Computed values

Crystal & Symmetry & Case & Functional & Result \\
\hline
cubic cesium silver indium chloride & Fm-3m, no. 225 & in the unit cell of Cs2AgInBr6 & PBE & calculated E_gap 1.37 eV \\
trigonal NaCr6Ag2O12 & P-3, no. 147 & - & r2SCAN & highest spin moment of any atom 2.690 Bohr magnetons \\
monoclinic Ni2Cu3Al3 & C2/m, no. 12 & in the unit cell of Ag2Cu3Al3 & vdW-DF-cx & density of electronic states g(E) within roughly 0.2 eV on either side of the Fermi level 0.457 states/eV per atom \\
tetragonal Mn5CdSe & P4/mmm, no. 123 & +1.6% equibiaxial strain in (001), other strain components zero & PBEsol & calculated E_gap 0.00 eV \\